Simulation summary

| Formula | Space group | Method | Result |
|---|---|---|---|
| NiDyC2 | Amm2, orthorhombic | r²SCAN | density ρ 8.47 g/cm3; energy relative to competing phases -77 meV/atom; total density of states (TDOS) at E_F 0.27 per eV per atom |
| Li2NiSi3 | P63/mmc | r²SCAN | average volume per atom 13 A^3/atom |